Simulation summary

[r2SCAN+rVV10 on r2SCAN geometries] copper in Fm3̄m, No. 225, cleavage along a (111) plane doped with Bi at Cu sites, Bi coverage 4.52 atoms nm⁻² or 1 per 4 primitive 1×1 cells, no net cell charge, cleavage through a 2.06 Å interlayer gap (remark: not checked against measurements; the guests by themselves already part the crystal): change in the rigid work of separation per Bi atom (from the pure crystal's) = -3.20 eV, peak traction (in rigid separation, estimated at r2SCAN's peak opening) = 7.80 GPa, relative change in the peak traction (from the pure crystal's, estimated at r2SCAN's peak opening) = -67.6 %